Within PBE+D3(BJ), ordered InTe<sub>0.5</sub>Se<sub>0.25</sub>S<sub>0.25</sub> (P3m1) (remark: without LO-TO splitting) is found to have a highest phonon wavenumber at q = 0 (without LO–TO splitting) of 226 cm-1.

GeSn<sub>2</sub>N<sub>4</sub> (I-42d) (at 8 GPa) was studied in HSE06@PBE, where its calculated electronic band gap equals 1.98 eV.